Computed values

| Formula | Case | Method | Result |
|---|---|---|---|
| otherwise H-covered 4H-SiC(11-20) | reaction Si2H6(g) → SiH3* + SiH3* (dissociative adsorption; SiH3 goes to the Si atom and SiH3 to the C atom) at two bonded surface atoms (bare Si and bare C), 1.07 nm² cell | r2SCAN+rVV10 | length of the new Si-Si bond in the product 2.42 Å; post-reaction bond distance R(Si-C) of the newly formed bond 1.91 Å |
| otherwise H-saturated Si(001)(2×1) | reaction Si4H10(g) → Si2H5* + Si2H5* (dissociative adsorption) at neighbouring atoms of two dimers in one row (bare Si and bare Si), 2.36 nm² cell | r2SCAN+rVV10 | d(Si–Si) in the product, shorter of two new bonds 2.34 Å; d(Si–Si) in the product, longer of two new bonds 2.36 Å |